Calculated properties

| Crystal | Space group | System | Functional | Remark | Result |
|---|---|---|---|---|---|
| AgAl6 intermetallic | #166 | (11-20)-oriented surface, t_film = 5.7 Å | GGA-PBEsol | doubtful | DOS near EF (about ±0.2 eV) 0.512 states/eV per atom |
| TaPt | P4/mmm | - | optB86b-vdW | - | DOS near EF (about ±0.2 eV) 0.559 states/eV per atom; average band velocity magnitude at EF 6.424 10⁵ m/s |
| manganese rhodium antimonide (MnRh2Sb) | #139 | (100)-oriented surface, t_film = 6.1 Å | r²SCAN | - | DOS near EF (about ±0.2 eV) 0.604 states/eV per atom; spin polarization around the Fermi energy 10.52 %; largest on-site spin moment 4.403 Bohr magnetons |
| Sr2NiO3Cl | #129 | (100)-oriented surface, t_film = 5.7 Å | HISS | - | DOS near EF (about ±0.2 eV) 0.096 states/eV per atom; spin polarization around the Fermi energy 100 %; largest on-site spin moment 1.293 Bohr magnetons |
| Sc7Ge2Te2 | #44 | (010)-oriented surface, t_film = 6.9 Å | r²SCAN | - | DOS near EF (about ±0.2 eV) 1.113 states/eV per atom |
| V2Pt intermetallic | #69 | (001)-oriented surface, t_film = 11.7 Å | optB88-vdW | - | DOS near EF (about ±0.2 eV) 1.446 states/eV per atom |
| hafnium germanide (HfGe) | #225 | - | r²SCAN | - | DOS near EF (about ±0.2 eV) 0.219 states/eV per atom; average band velocity magnitude at EF 5.699 10⁵ m/s |
| Ti13Ni2 intermetallic | #2 | (010)-oriented surface, t_film = 12.8 Å | r2SCAN+rVV10 | - | DOS near EF (about ±0.2 eV) 1.143 states/eV per atom |
| NiCuAl3 intermetallic | #160 | - | mBEEF | - | DOS near EF (about ±0.2 eV) 0.367 states/eV per atom |
| IrCo4 intermetallic | #139 | (101)-oriented surface, t_film = 7.6 Å | HSE | - | DOS near EF (about ±0.2 eV) 0.305 states/eV per atom; spin polarization around the Fermi energy -8.09 %; largest on-site spin moment 2.304 Bohr magnetons |
| Pu2Pd2In intermetallic | #127 | - | DFT-LDA | not the ground state | DOS near EF (about ±0.2 eV) 3.459 states/eV per atom; spin polarization around the Fermi energy 82.40 %; largest on-site spin moment 4.753 Bohr magnetons |
| Ti3Ir intermetallic | #225 | (110)-oriented surface, t_film = 11.0 Å | r²SCAN | - | DOS near EF (about ±0.2 eV) 1.562 states/eV per atom |